PBEsol predicts that SrPtO3 (space group P6322) has a second-order elastic constant C13 of 65.51 GPa, a second-order elastic constant C33 of 304.4 GPa, a second-order elastic constant C44 of 45.69 GPa, a ν (Hill average) of 0.312, a vL (polycrystal) of 4.623 km/s and a transverse elastic wave velocity in the polycrystal of 2.417 km/s.

SCAN+rVV10 gives Cu3ZnAl2 (space group Cmmm) (remark: doubtful: it includes the strain energy of another functional's geometry) a total-energy difference E − E(ordered Imma) of -0.840 meV per atom.

r²SCAN gives In4AlP3As2 (space group I-4m2) a volume of 25.6 Å³/atom.

PBEsol gives HfTa4C3N (space group Cm) ([100] axis strained uniaxially by -0.5%) a volume of 12.1 Å³/atom.

MACE-MPA-0 (machine-learned potential) gives Hf3Co2Ni2Si5 (space group Pmm2) an E_form of -0.63 eV per atom.

LMBJ gives InGaAl2N3P (space group Ima2) a calculated band-gap energy of 0.54 eV.

mBEEF gives YVIr2Sb2 (space group Pmn21) an effective mass of electrons of 1.27 mₑ.

SOGGA gives a 2D sheet of NpTeO5 a largest local spin magnetic moment μ_spin of 1.111 μ_B.